At the r²SCAN level, Ta migration by the vacancy mechanism in Ti2AlN in P63/mmc (on Al's site, paired with a vacancy of Al) (remark: this method missed its lab check) shows an extrinsic diffusion activation energy (fixed vacancy concentration) of 1.02 eV.
At the RPBE on r2SCAN geometries level, copper diffusion by exchange with a vacancy in Al1 Sc1 in Pm-3m (on the Al sublattice, in a pair with one Al vacancy) (remark: the same calculation in r2SCAN missed its lab check; the whole cell distorts, so it may depend on the cell's size) shows an extrinsic diffusion activation energy (fixed vacancy concentration) of 2.43 eV.
According to r²SCAN, nickel diffusion by exchange with a vacancy in Al1 C1 Ta2 in P63/mmc (on the Al sublattice, in a pair with one Al vacancy) (remark: this method missed its lab check; a lower path may be missing) has an extrinsic diffusion activation energy (fixed vacancy concentration) of 0.82 eV.
According to PBEsol on r2SCAN geometries, Sb migration by the vacancy mechanism in HfC in Fm-3m (on Hf's site, paired with a vacancy of Hf) (remark: the same calculation in r2SCAN missed its lab check; a lower path may be missing) has an extrinsic diffusion activation energy (fixed vacancy concentration) of 3.22 eV.
According to optB86b-vdW on r2SCAN geometries, zinc diffusion by exchange with a vacancy in Rh1 Si1 in Pnma (Si sublattice, paired with V_Si, lattice parameters b < a < c) (remark: the same calculation in r2SCAN missed its lab check) has an extrinsic diffusion activation energy (fixed vacancy concentration) of 0.62 eV.
According to PBEsol on r2SCAN geometries, antimony diffusion by exchange with a vacancy in C2 Si1 Ti3 in P63/mmc (on the Si sublattice, in a pair with one Si vacancy) (remark: the same calculation in r2SCAN missed its lab check) has an extrinsic diffusion activation energy (fixed vacancy concentration) of 0.72 eV.
According to r²SCAN, K migration by the vacancy mechanism in Ti2N in P42/mnm (on Ti's site, paired with a vacancy of Ti) (remark: this method missed its lab check) has an extrinsic diffusion activation energy (fixed vacancy concentration) of 1.61 eV.
According to PBEsol on r2SCAN geometries, cadmium diffusion by exchange with a vacancy in Mo1 P1 in P-6m2 (on the P sublattice, in a pair with one P vacancy) (remark: the same calculation in r2SCAN missed its lab check) has an extrinsic diffusion activation energy (fixed vacancy concentration) of 1.76 eV.
At the PBEsol on r2SCAN geometries level, vanadium diffusion by exchange with a vacancy in C1 Ta2 in P-3m1 (on the Ta sublattice, in a pair with one Ta vacancy) (remark: the same calculation in r2SCAN missed its lab check) shows an extrinsic diffusion activation energy (fixed vacancy concentration) of 3.16 eV.
At the r²SCAN level, manganese diffusion by exchange with a vacancy in Al3 Ti1 in I4/mmm (from substitutional Mn on the Al sublattice plus an Al vacancy, the most stable pair having Mn on an Ti site) (remark: this method missed its lab check; a lower, disordered structure isn't counted; an upper bound) shows an extrinsic diffusion activation energy (fixed vacancy concentration) of 0.88 eV.
At the PBEsol on r2SCAN geometries level, In migration by the vacancy mechanism in IrO2 in P42/mnm (on Ir's site, paired with a vacancy of Ir) (remark: the same calculation in r2SCAN missed its lab check) shows an extrinsic diffusion activation energy (fixed vacancy concentration) of 4.59 eV.